DFT results

Compound	Space group	System	Theory	Remark	Surface energy per unit area [J m-2]
lithium nickel phosphate (LiNiPO₄)	Cmcm	(011)-oriented surface	r2SCAN+U	-	0.92
Li3SnGe2	Cmmm	(131) surface	r2SCAN+rVV10	-	0.67
ordered Bi₂Te₂.₅S₀.₅ (101̄4)	R3̄m	-	r2SCAN+rVV10	-	0.52
ordered Ta₀.₅Nb₀.₅Ni₄ (100)	P4/m	no spin	DFT-r2SCAN	-	2.70
Cs₂Te₂S (120)	P2₁	-	r2SCAN+rVV10	-	0.27
CuHg2GaTe4	I-4	(102) surface	r2SCAN+rVV10	-	0.38
calcium metavanadate (CaV₂O₆)	C2/m	(110)-oriented surface	DFT-r2SCAN	-	0.58
beta-sodium metavanadate (111)	-	-	r2SCAN+rVV10	-	0.62
Rb₂BeSnTe₄ (011)	Fddd	-	r2SCAN+rVV10	-	0.16
Be10O7N2	R3m	(01-12) surface	DFT-r2SCAN	-	1.72
LuSbS₃ (001)	Pnma	-	r2SCAN+rVV10	-	0.22
half-Heusler LiAuSb (311)	-	-	DFT-r2SCAN	-	0.73
Li₂Ba₂(SO₄)₃ (110)	P2₁3	-	DFT-r2SCAN	-	0.47
Al₂Si₂O₇ (111̄)	C2/c	-	DFT-r2SCAN	-	1.12
calcium tellurite (CaTeO₃)	Pnma	(110)-oriented surface	DFT-r2SCAN	-	0.55
OsIr₃Al₄ (211)	Im3̄m	-	DFT-PBEsol	-	2.93
Na₇Au₉S₈ (010)	C2	-	DFT-PBEsol	perhaps lowered by a distortion	0.39
Rb₂AsTe₂ (010)	C2/m	-	DFT-r2SCAN	-	0.11
AgScGeSe₃ (0001)	R3m	-	DFT-r2SCAN	-	0.28
Ti3Co2Cu2Sb4	R-3m	(0001) surface	DFT-r2SCAN	-	0.93
Mg5V6O10F2	P4/mmm	(001) surface	r2SCAN+U	may be polar	0.78
Ag2HgCl4	Cmmm	(001) surface	r2SCAN+rVV10	-	0.27
Tb2MnO4(PO4)	I-4m2	(100) surface	r2SCAN+rVV10	-	0.83
Na5Mn2AlF12	P-1	(1-11) surface	DFT-r2SCAN	-	0.51
ordered Sn₀.₂₅Ge₀.₇₅O₂ (010)	Immm	-	DFT-r2SCAN	-	1.13
Zn3BeAl8O16	P63mc	(10-13) surface	DFT-r2SCAN	-	1.81
chalcopyrite beryllium silicon nitride (110)	I4̄2d	-	DFT-r2SCAN	-	2.72
Sc₂WB₆ (202̄5)	R3̄m	-	DFT-r2SCAN	-	3.22
LuNiZnGe2	I-4m2	(103) surface, no spin	DFT-PBEsol	-	0.98
(SF3)(BF4)	P63mc	(11-20) surface	r2SCAN+D3	-	0.15
Ba₂ZnSe₃ (101)	Pnma	-	r2SCAN+rVV10	-	0.61
Sn2Sb	P-3m1	(02-21) surface	r2SCAN+rVV10	-	0.58